Computed values

Calculations on orthorhombic ScAu [Cmcm, No. 63] with r²SCAN yield a number of 3d electrons per scandium atom in filled states of 1.9, a Sc 3d-band center vs. EF (occupied states) of -2.14 eV, a number of 5d electrons per gold atom in filled states of 9.6 and an Au 5d-band center vs. EF (occupied states) of -5.26 eV.
With r2SCAN+SOC, we obtain for orthorhombic YCuSnSe₃ [Cmcm, No. 63] a spin-splitting energy ΔE (VB) of 0.00 meV, a VB spin-splitting coefficient α of 0.00 eV Å, a spin splitting ΔCB of 0.00 meV and a conduction band spin splitting parameter αc of 0.00 eV Å.